Calculated properties

| compound | space group | functional | result |
|---|---|---|---|
| Mo$_{4}$EuK$_{5}$O$_{16}$ | P2/m | r²SCAN | nearest-neighbour bond length d(Mo–O) 1.73 angstrom; nearest-neighbour bond length d(Eu–O) 2.31 angstrom; nearest-neighbour bond length d(K–O) 2.58 angstrom |
| ScCuKCl$_{6}$ | C2 | r2SCAN+rVV10 | nearest-neighbour bond length d(Cu–Cl) 2.29 angstrom; nearest-neighbour bond length d(Sc–Cl) 2.41 angstrom; nearest-neighbour bond length d(K–Cl) 3.07 angstrom |
| Rb$_{2}$LiCmI$_{6}$ | Fm$\bar{3}$m | r2SCAN+rVV10 | nearest-neighbour bond length d(Li–I) 2.91 angstrom; closest curium–iodine separation 3.04 angstrom; nearest-neighbour bond length d(Rb–I) 4.20 angstrom |
| CrZnNaF$_{6}$ | P$\bar{3}$1c | r2SCAN+U | nearest-neighbour bond length d(Cr–F) 1.92 angstrom; nearest-neighbour bond length d(Zn–F) 2.03 angstrom; nearest-neighbour bond length d(Na–F) 2.32 angstrom |
| NpCs$_{3}$S$_{4}$ | Cmmm | r2SCAN+rVV10 | nearest-neighbour bond length d(Np–S) 2.48 angstrom; nearest-neighbour bond length d(Cs–S) 3.32 angstrom |
| La4SiSbS2 | P2/m | r2SCAN+rVV10 | nearest-neighbour bond length d(La–S) 3.00 angstrom; nearest-neighbour bond length d(La–Si) 3.05 angstrom; nearest-neighbour bond length d(La–Sb) 3.15 angstrom |
| CdCl2-type NiO$_{2}$ | - | r2SCAN+U+rVV10 | nearest-neighbour bond length d(Ni–O) 1.86 angstrom |
| PtRhW | I4mm | r²SCAN | nearest-neighbour bond length d(W–Rh) 2.67 angstrom; first-neighbor distance r(Pt–Pt) 2.76 angstrom |
| Mn2Au6Ga | P42/mnm | r²SCAN | nearest-neighbour bond length d(Au–Ga) 2.66 angstrom; nearest-neighbour bond length d(Mn–Au) 2.78 angstrom |
| InAuAg$_{2}$Sr | Imm2 | r²SCAN | nearest-neighbour bond length d(Ag–Au) 2.72 angstrom; first-neighbor distance r(Ag–Ag) 2.81 angstrom; nearest-neighbour bond length d(Ag–In) 2.83 angstrom; nearest-neighbour bond length d(Sr–Au) 3.31 angstrom |
| Na3Ag3CuCl8 | C2/m | r²SCAN | nearest-neighbour bond length d(Cu–Cl) 2.33 angstrom; nearest-neighbour bond length d(Ag–Cl) 2.70 angstrom; nearest-neighbour bond length d(Na–Cl) 2.74 angstrom |
| V$_{4}$O$_{7}$F$_{5}$ | C2 | r2SCAN+U | nearest-neighbour bond length d(V–O) 1.61 angstrom; nearest-neighbour bond length d(V–F) 1.84 angstrom |
| Al$_{2}$PdRh | P4/mmm | r²SCAN | nearest-neighbour bond length d(Pd–Al) 2.61 angstrom; nearest-neighbour bond length d(Rh–Al) 2.61 angstrom |
| PdCoCsF$_{6}$ | Imma | r2SCAN+U | nearest-neighbour bond length d(Co–F) 1.96 angstrom; nearest-neighbour bond length d(Pd–F) 1.97 angstrom; nearest-neighbour bond length d(Cs–F) 3.06 angstrom |
| Ti$_{6}$AgS$_{12}$ | C2/m | r²SCAN | nearest-neighbour bond length d(Ti–S) 2.40 angstrom; nearest-neighbour bond length d(Ag–S) 2.65 angstrom |
| NbAg$_{2}$KBr$_{8}$ | P$\bar{1}$ | r2SCAN+rVV10 | nearest-neighbour bond length d(Nb–Br) 2.51 angstrom; nearest-neighbour bond length d(Ag–Br) 2.62 angstrom; nearest-neighbour bond length d(K–Br) 3.19 angstrom |
| LaNa$_{2}$KBr$_{6}$ | R3 | r2SCAN+rVV10 | nearest-neighbour bond length d(Na–Br) 2.89 angstrom; nearest-neighbour bond length d(La–Br) 2.95 angstrom; nearest-neighbour bond length d(K–Br) 3.18 angstrom |
| K4TlNp3O12 | Im-3m | r2SCAN+U | nearest-neighbour bond length d(Np–O) 1.93 angstrom; nearest-neighbour bond length d(Tl–O) 2.37 angstrom; nearest-neighbour bond length d(K–O) 3.04 angstrom |
| AcPm$_{2}$Na$_{3}$Se$_{6}$ | C2/m | r2SCAN+rVV10 | nearest-neighbour bond length d(Pm–Se) 2.95 angstrom; nearest-neighbour bond length d(Na–Se) 2.97 angstrom; nearest-neighbour bond length d(Ac–Se) 3.07 angstrom |
| (H3O)SbBr6·2H2O | P21/c | r2SCAN+rVV10 | nearest-neighbour bond length d(O–H) 0.97 angstrom; nearest-neighbour bond length d(H–Br) 2.39 angstrom; nearest-neighbour bond length d(Sb–Br) 2.57 angstrom |
| GaPt$_{7}$Pd$_{2}$Sb$_{2}$ | Cmmm | r²SCAN | first-neighbor distance r(Pt–Pt) 2.66 angstrom; nearest-neighbour bond length d(Pt–Sb) 2.67 angstrom; nearest-neighbour bond length d(Pt–Ga) 2.74 angstrom; nearest-neighbour bond length d(Pd–Sb) 2.76 angstrom |
| Mg16Al12F | Cm | r²SCAN | nearest-neighbour bond length d(Al–F) 1.93 angstrom; nearest-neighbour bond length d(Mg–F) 2.01 angstrom; first-neighbor distance r(Al–Al) 2.67 angstrom; nearest-neighbour bond length d(Mg–Al) 2.84 angstrom |
| Nb2BeGe | P21/m | r²SCAN | nearest-neighbour bond length d(Be–Ge) 2.25 angstrom; nearest-neighbour bond length d(Nb–Be) 2.54 angstrom |
| AuCoZr$_{2}$ | Amm2 | r²SCAN | nearest-neighbour bond length d(Zr–Co) 2.65 angstrom; nearest-neighbour bond length d(Co–Au) 2.80 angstrom |